compound; space group; system; theory; result
RuCuZn2; P4/mmm; -; PBEsol+DMFT; "largest lasting moment of a d shell in the paramagnet 0.140 μB; largest instantaneous moment of a d shell 1.347 μB; mass enhancement of the quasiparticles 1.204"
TiIrGe; P-6m2; -; PBEsol+DMFT; "largest lasting moment of a d shell in the paramagnet 0.208 μB; largest instantaneous moment of a d shell 1.616 μB; mass enhancement of the quasiparticles 1.163"
S3 Ti1; Cmcm; (010) plane strained biaxially by -0.75%; PBEsol+DMFT; "largest lasting moment of a d shell in the paramagnet 0.075 μB; largest instantaneous moment of a d shell 1.487 μB"
MoPt2-type VPt2; -; (010) plane strained biaxially by -1.5%; PBEsol+DMFT; "largest lasting moment of a d shell in the paramagnet 0.284 μB; largest instantaneous moment of a d shell 1.899 μB; mass enhancement of the quasiparticles 1.244"
Co1 Mn2 Sn1; F-43m; -1.2% uniaxial deformation along [111]; PBEsol+DMFT; "largest lasting moment of a d shell in the paramagnet 3.546 μB; largest instantaneous moment of a d shell 3.699 μB"
Al3 Co2 Nb1; P4/mmm; -; PBEsol+DMFT; "largest lasting moment of a d shell in the paramagnet 0.207 μB; largest instantaneous moment of a d shell 1.717 μB; mass enhancement of the quasiparticles 1.384"
Au1 Ge1 Mn2; P4/mmm; -; PBEsol+DMFT; "largest lasting moment of a d shell in the paramagnet 3.612 μB; largest instantaneous moment of a d shell 3.745 μB"
Ni1 Ru2 W1; P4/mmm; -1% uniaxial deformation along [001]; PBEsol+DMFT; "largest lasting moment of a d shell in the paramagnet 0.104 μB; largest instantaneous moment of a d shell 1.526 μB; mass enhancement of the quasiparticles 1.213"
Nb1 Pd2; Fmmm; -; PBEsol+DMFT; "largest lasting moment of a d shell in the paramagnet 0.217 μB; largest instantaneous moment of a d shell 1.749 μB; mass enhancement of the quasiparticles 1.154"
Co2 Fe1 Sb1; I4/mmm; -; PBEsol+DMFT; "largest lasting moment of a d shell in the paramagnet 2.405 μB; largest instantaneous moment of a d shell 2.625 μB"
Fe1 Ir1 La1 Si2; I-4m2; -; PBEsol+DMFT; "largest lasting moment of a d shell in the paramagnet 0.284 μB; largest instantaneous moment of a d shell 1.728 μB; mass enhancement of the quasiparticles 1.232"
N3 Nb2 Ti2; I4/mmm; -; PBEsol+DMFT; "largest lasting moment of a d shell in the paramagnet 0.077 μB; largest instantaneous moment of a d shell 1.650 μB; mass enhancement of the quasiparticles 1.138"
WTiS2Se2; P3m1; -; PBEsol+DMFT; "largest lasting moment of a d shell in the paramagnet 0.075 μB; largest instantaneous moment of a d shell 1.484 μB; mass enhancement of the quasiparticles 1.083"
Ta3RuVN5; P3m1; -; PBEsol+DMFT; "largest lasting moment of a d shell in the paramagnet 0.580 μB; largest instantaneous moment of a d shell 1.806 μB; mass enhancement of the quasiparticles 1.362"
Au1 Cr1 O2; R-3m; in the AuNiO2 lattice; PBEsol+DMFT; "largest lasting moment of a d shell in the paramagnet 2.893 μB; largest instantaneous moment of a d shell 3.039 μB"
Au1 Co1 Cu1; P3m1; -; PBEsol+DMFT; "largest lasting moment of a d shell in the paramagnet 1.521 μB; largest instantaneous moment of a d shell 1.830 μB; mass enhancement of the quasiparticles 5.893"